Simulation summary

the reaction Al(CH3)2F* → Al(CH3)2* + F* on Rh(111)
functional: harmonic transition-state theory on RPBE//rev-vdW-DF2
lg(k_fwd/s⁻¹) at 200 °C: -0.8
lg(k_fwd/s⁻¹) at 300 °C: 1.6
lg(k_fwd/s⁻¹) at 400 °C: 3.4
log10(k_rev/s⁻¹) at 300 °C, per site at unit coverages: 12.0
log10 of the probability of reaction per surface impingement from the gas at 300 °C: -10.2